Computed values

| Compound | Symmetry | Functional | Result |
|---|---|---|---|
| Sr5SnS6 | C2/m | r2SCAN+rVV10 shifted to the HSE06 gap | threshold energy for direct absorption of 1 per micrometer 3.45 eV; theoretical absorption edge offset above E_g 0.67 eV; threshold energy for direct absorption of 10 per micrometer 3.84 eV; optical absorption coefficient for vertical transitions at a wavelength of 589 nm 0.00 per μm; ideal solar conversion efficiency of a 0.5 micron thick PV cell without phonon-assisted absorption 1.8 % |
| Co10B3Sb | Fm-3m | r2SCAN | ΔE_f -0.05 eV/atom |
| ZrTi2Sb3 | Pmc21 | r2SCAN | NN Ti–Sb separation 2.72 Å; NN Zr–Sb separation 2.96 Å |
| CsLiHgS2 | Cmme | r2SCAN+rVV10 | effective mass of holes in the c direction 1.6 mₑ; m_h* along b 1.8 mₑ; hole effective mass along the a axis 2.7 mₑ |
| BaZnSbF7 | P21/c | r2SCAN | m_e* (7° from [100]) 2.1 mₑ; electron effective mass along b 9.7 mₑ; electron effective mass in a direction tilted 7 degrees from the perpendicular to the ab plane 19 mₑ |
| Sr2AuP | P21/m | HSE06 | theoretical minimum direct band gap 1.25 eV; theoretical band gap in the presence of spin-orbit coupling 1.20 eV; theoretical smallest direct gap including spin–orbit coupling (SOC) 1.22 eV |
| Rb2TlCaBr5 | P4/mmm | r2SCAN+rVV10 shifted to the HSE06 gap | threshold energy for direct absorption of 1 per micrometer 4.22 eV; theoretical absorption edge offset above E_g 0.02 eV; threshold energy for direct absorption of 10 per micrometer 4.64 eV; optical absorption coefficient for vertical transitions at a wavelength of 589 nm 0.00 per μm; ideal solar conversion efficiency of a 0.5 micron thick PV cell without phonon-assisted absorption 0.0 % |
| HgIn2Cl2 | P21/m | r2SCAN+rVV10 | NN In–Cl separation 2.84 Å; Hg–Hg nearest-neighbor distance 2.98 Å |
| Y8GaTe4S3 | R-3m | r2SCAN+rVV10 | Y 4d orbital occupancy per atom 2.1; Ga 4s orbital occupancy per atom 1.2; occupied Ga 4s band centre relative to E_F -6.33 eV; Ga 4p orbital occupancy per atom 2.6; occupied Ga 4p band centre relative to E_F -1.40 eV; Te 5s orbital occupancy per atom 1.6 |
| Y2PtCu | Pmn21 | r2SCAN | CIE L* 75; a* (CIELAB colour) 5; b* 6; CIE 1976 a,b chroma 8 |
| Cr2Si2O7 | C2/m | r2SCAN+U | stiffness matrix element C11 294 GPa; stiffness matrix element C12 132 GPa; stiffness matrix element C13 151 GPa; stiffness matrix element C22 272 GPa; stiffness matrix element C23 157 GPa; stiffness matrix element C33 312 GPa |
| RbTa(AsO4)2 | C2/m | r2SCAN | effective mass of holes in a direction inclined at 19° to [10−1] 2.9 mₑ; m_h* along b 5.7 mₑ; effective mass of holes in a direction inclined at 17° to [101] 11 mₑ |